At the DFT-r2SCAN level, RhPtGaAl (space group P4mm) shows a total DOS at the Fermi energy calculated with SOC of 0.39 per eV per atom.